{"formula": "clean TiN(100)", "case": "(ethylcyclopentadienyl)(pyrrolyl)ruthenium adsorbed on a full inhibitor layer of aniline (bound by aniline → C6H6N* + ½ H2; 4.5 per nm²), less one molecule per cell,, in-plane cell area 1.78 nm²", "xc": "transition-state theory on r2SCAN+rVV10", "remark": "not checked against measurements; with estimated vibrations", "decadic logarithm of the molecular desorption rate constant in s⁻¹ at 150 °C": 11.9}
{"formula": "OH-terminated a-WO₃ (4.1 OH/nm²) as a model for tungsten native oxide", "case": "H2 adsorbed on a full inhibitor layer of trimethoxy(propyl)silane (bound by Si(nPr)(OMe)3 + H* → SiC5H13O2* + CH4O; 2.0 per nm²), in-plane cell area 1.46 nm²", "xc": "transition-state theory on ωB97M-V//r2SCAN+rVV10", "remark": "r2SCAN+rVV10 missed its lab check on layers' densities and losses; one patch of a glass that a learned potential made", "decadic logarithm of the molecular desorption rate constant in s⁻¹ at 150 °C": 12.7, "decadic logarithm of the molecular desorption rate constant in s⁻¹ at 250 °C": 12.7, "decadic logarithm of the molecular desorption rate constant in s⁻¹ at 350 °C": 12.7, "decadic logarithm of the molecular desorption rate constant in s⁻¹ at 450 °C": 12.6}